SnPo (R3m) | r2SCAN+rVV10 | field gradient Vzz (Sn) -1.54 ×10²¹ V/m² | field gradient's asymmetry (Sn) 0.00
LaAuZnGe₂ (I4̄m2) | r2SCAN meta-GGA | field gradient Vzz (Au) -9.18 ×10²¹ V/m² | field gradient's asymmetry (Au) 0.00